Simulation summary

Ta6FeAs2 [P-62m] by r2SCAN -> modulus of elasticity in shear 90.6 GPa, Young's modulus 239 GPa, Poisson's ratio ν 0.32, D_calc 14.6 g/cm3, bulk modulus B 216 GPa, universal elastic anisotropy (A_U) 0.02